Computed values

MgO (#225), Al incorporated on the Mg sublattice complexed with Li incorporated on the Mg sublattice, global-minimum configuration found for each charge state | DFT-HSE06 (remark: the supercell may bias an open shell's anisotropy; a charge isn't stable at this strain; not checked against measurements) | strain-induced change in formation energy of the defect in charge state +1 with the Fermi level at the valence band maximum, most favourable orientation, (001) biaxial strain of -2%: -104 meV